DFT results

When a top Zn atom (originally bonded to 3 O) carrying 2 Cl and 1 CH3CN (the surface has 2 H on its O atoms) on wurtzite-type ZnO(10-10), clean surface (in-plane supercell area: 1.34 nm2) is calculated with r2SCAN+rVV10 (remark: a state may be metastable), the Zn Bader charge is 1.27 e, the total Bader charge of the ligands is -1.19 e, the Δz(Zn), outward positive is 2.19 Å, the shortest bond length between the Zn atom and the surface is 1.92 Å and the N_b(Zn–surface), remaining is 1.
When Te on Si's site next to interstitial O in diamond cubic Si (space group Fd-3m) (charge +2) is calculated with r²SCAN (remark: such values missed their lab check; one k-point can split like atoms by about 0.3 eV; the frozen core may make Si's shifts 10 to 20% too large), the initial-state Si 2p core-level binding energy shift relative to the pristine crystal for an atom 1.5 Å from the defect center is 1.64 eV, the initial-state Si 2p core-level binding energy shift relative to the pristine crystal for an atom 2.9 Å from the defect center is 0.85 eV, the mean initial-state Si 2p binding energy shift of 2 atoms at 3.1 Å from the defect centre, relative to the pristine crystal is 1.35 eV, the mean initial-state Si 2p binding energy shift of 2 atoms at 3.3 Å from the defect centre, relative to the pristine crystal is 0.51 eV, the mean initial-state Si 2p binding energy shift of 2 atoms at 3.7 Å from the defect centre, relative to the pristine crystal is 0.66 eV and the Si 2p BE(defective) − BE(pristine), initial state only, 2-atom mean for the lower-valued of 2 kinds of site at 3.8 Å from the defect centre is 0.31 eV.
When an O atom (bonded to 1 Ga and 3 Zn; 2.93 Å from the defect) at interstitial H (charge -1; as a hydroxyl; nearest metals Zn at 2.4 Å, Ga at 2.5 Å, Zn at 2.5 Å, Zn at 2.5 Å and Ga at 3.0 Å) in amorphous ternary oxide containing gallium and zinc in a mole ratio of 1 to 2 is calculated with HSE06 on r2SCAN geometries (remark: such values missed their lab check; a learned potential made the glass; metals trap two of the electrons, and in HSE06 such forms are almost never as stable as charge +1), the ¹⁷O C_Q is 2.27 MHz.
When near-interface oxygen vacancy in a-Al2O3/a-InGa3Zn2O8 (0.7 Å into the amorphous Al2O3 from interface 1, total charge +2, reaction: H in the O vacancy + H on a nearby anion → the vacancy + H2) is calculated with HSE06 + transition-state theory with a kT/h prefactor (remark: one path at one site in one model; not checked against measurements), the common logarithm of the forward rate coefficient in s⁻¹, with zero-point correction, at 125 °C is 4.0, the common logarithm of the forward rate coefficient in s⁻¹, with zero-point correction, at 400 °C is 7.9, the log10 k_r (s⁻¹, ZPE-corrected, T = 125 °C) is 6.9 and the log10 k_r (s⁻¹, ZPE-corrected, T = 400 °C) is 9.6.